With r²SCAN with a full core hole, we obtain for an O atom (neighbours Zn at 1.89 Å (which has 4 O), In at 2.03 Å (5 O), In at 2.12 Å (5 O)) in amorphous phase of In-Ga-Zn-O with 3:1:1 cation stoichiometry (pristine structure from quench run 5, 1 eV line broadening, absolute energy scale set by the measured peak of ZnO) (remark: not checked against measurements; a learned potential made the glass) an O K-edge absorption cross section at the 1st of 3 peaks of 0.60 Mb, a cross section at the 2nd of 3 maxima in the O K-edge NEXAFS of 0.90 Mb and an O K-edge absorption cross section at the 3rd of 3 peaks of 0.89 Mb. Calculations on an O atom (neighbours Ga at 1.81 Å (which has 4 O), Ga at 1.93 Å (5 O), Zn at 1.94 Å (4 O)) in amorphous Ga-Zn-O with Ga:Zn = 1:1 (pristine structure from quench run 2, 1 eV line broadening, absolute energy scale set by the measured peak of ZnO) with LAK with a full core hole on r²SCAN geometries (remark: not checked against measurements; a learned potential made the glass) yield an O K-edge absorption cross section at the 1st of 2 peaks of 1.04 Mb and a cross section at the 2nd of 2 maxima in the O K-edge NEXAFS of 0.84 Mb. Calculations on an O atom (of a hydroxyl; neighbours Zn at 2.01 Å (which has 4 O), Zn at 2.08 Å (5 O), In at 2.25 Å (5 O); H at 0.991 Å; 0.99 Å from the defect) at interstitial H (charge +1; as a hydroxyl; nearest metals Zn at 2.4 Å, In at 2.8 Å, Zn at 2.8 Å, Zn at 2.8 Å and In at 2.9 Å) in amorphous In-Zn-O with In:Zn = 1:5 (1 eV line broadening, absolute energy scale set by the measured peak of ZnO) with r²SCAN with a full core hole (remark: not checked against measurements; a learned potential made the glass; includes a lasting rearrangement of the glass) yield an O K-edge absorption cross section at the 1st of 3 peaks of 0.99 Mb, a cross section at the 2nd of 3 maxima in the O K-edge NEXAFS of 1.28 Mb and an O K-edge absorption cross section at the 3rd of 3 peaks of 0.39 Mb. Calculations on an O atom (neighbours Zn at 1.96 Å (which has 4 O), In at 2.10 Å (4 O), In at 2.24 Å (6 O), In at 2.37 Å (6 O)) in amorphous InGaZnO4 (cooled at 270 K/ps) (defect-free, quenched sample 6, 1 eV broadening, energy scale calibrated to ZnO's measured peak) with LAK with a full core hole on r²SCAN geometries (remark: not checked against measurements; a learned potential made the glass) yield an absorption cross-section at the only O K-edge peak of 1.04 Mb. With LAK with a full core hole on r²SCAN geometries, we obtain for an O atom (neighbours Ga at 1.82 Å (which has 4 O), In at 2.17 Å (6 O), Ga at 2.23 Å (6 O), In at 2.28 Å (6 O)) in amorphous In-Ga-O with In:Ga = 2:1 (defect-free cell from quench 5, reconstructed into a lower-energy geometry, 1 eV spectral smearing, energy scale anchored to the experimental peak of ZnO) (remark: not checked against measurements; a learned potential made the glass) an O K-edge absorption cross section at the 1st of 3 peaks of 1.25 Mb, a cross section at the 2nd of 3 maxima in the O K-edge NEXAFS of 0.73 Mb and an O K-edge absorption cross section at the 3rd of 3 peaks of 0.77 Mb. With LAK with a full core hole on r²SCAN geometries, we obtain for an O atom (neighbours Ga at 1.86 Å (which has 4 O), Ga at 1.87 Å (4 O), In at 2.20 Å (6 O)) in amorphous phase of In-Ga-Zn-O with 2:3:1 cation stoichiometry (pristine structure from quench run 6, 1 eV line broadening, absolute energy scale set by the measured peak of ZnO) (remark: not checked against measurements; a learned potential made the glass) an absorption cross-section at the only O K-edge peak of 1.21 Mb. With r²SCAN with half a core hole, we obtain for an O atom (neighbours Ga at 1.85 Å (which has 5 O), Ga at 1.94 Å (5 O), Ga at 1.97 Å (5 O)) in amorphous Ga-Zn-O with Ga:Zn = 2:1 (pristine structure from quench run 2, 1 eV line broadening, absolute energy scale set by the measured peak of ZnO) (remark: not checked against measurements; a learned potential made the glass) an O K-edge absorption cross section at the 1st of 3 peaks of 1.11 Mb, a cross section at the 2nd of 3 maxima in the O K-edge NEXAFS of 0.78 Mb and an O K-edge absorption cross section at the 3rd of 3 peaks of 0.82 Mb. With r²SCAN with half a core hole, we obtain for an O atom (neighbours In at 2.06 Å (which has 6 O), In at 2.08 Å (5 O), Zn at 2.09 Å (5 O), Zn at 2.20 Å (5 O)) in amorphous phase of In-Ga-Zn-O with 2:1:2 cation stoichiometry (pristine structure from quench run 5, 1 eV line broadening, absolute energy scale set by the measured peak of ZnO) (remark: not checked against measurements; a learned potential made the glass) an O K-edge absorption cross section at the 1st of 4 peaks of 0.95 Mb, a cross section at the 2nd of 4 maxima in the O K-edge NEXAFS of 0.82 Mb, an O K-edge absorption cross section at the 3rd of 4 peaks of 0.85 Mb and an O K-edge XAS intensity at the top of peak 4 of 4 (as a cross section) of 0.38 Mb. Calculations on an O atom (neighbours Ga at 1.89 Å (which has 4 O), Ga at 1.95 Å (5 O), Ga at 2.13 Å (5 O), In at 2.64 Å (6 O); 1.8 Å from the defect) at an O vacancy (charge +2; the missing O was bonded to 3 Ga; nearest metals Ga at 1.9 Å, Ga at 1.9 Å, Ga at 2.0 Å, Ga at 3.5 Å and Ga at 3.6 Å) in amorphous In-Ga-O with In:Ga = 1:5 (1 eV line broadening, absolute energy scale set by the measured peak of ZnO) with r²SCAN with half a core hole (remark: not checked against measurements; a learned potential made the glass) yield an O K-edge absorption cross section at the 1st of 3 peaks of 1.67 Mb, a cross section at the 2nd of 3 maxima in the O K-edge NEXAFS of 1.00 Mb and an O K-edge absorption cross section at the 3rd of 3 peaks of 0.69 Mb.